Computed values

Formula, Symmetry, Case, Method, Change of ³¹P's mean shielding with volume [ppm per %], Ω_max(³¹P) [ppm]
tetragonal LiBeP, "P4/nmm, tetragonal", element: P, r2SCAN-L, -3.79, 100